Calculated properties

r2SCAN gives an O atom (bonded to 2 In and 1 Ga; 3.30 Å from the defect) at an O vacancy (charge 0; the missing O was bonded to 1 In, 1 Ga and 2 Zn; nearest metals In at 1.5 Å, Ga at 1.8 Å, Zn at 2.2 Å, Zn at 2.7 Å and Ga at 3.5 Å) in amorphous InGaZnO4 (cooled at 3 K/ps) (remark: such values missed their lab check; a learned potential made the glass; includes a lasting rearrangement of the glass) a ¹⁷O quadrupolar coupling constant C_Q of 3.75 MHz and an EFG tensor asymmetry of 0.32.